Simulation summary

| Formula | Symmetry | System | Method | Activation energy for lithium migration in all three dimensions by the vacancy mechanism, from a machine-learned interatomic potential [eV] |
|---|---|---|---|---|
| cubic F4Li2Zn | #227 | ion: Li, by: vacancy, directions: 3 | a learned potential (on structures that it relaxed and DFT didn't) | 0.44 |
| tetragonal F4Li2Mg | #91 | ion: Li, by: vacancy, directions: 3 | a learned potential (on structures that it relaxed and DFT didn't) | 0.66 |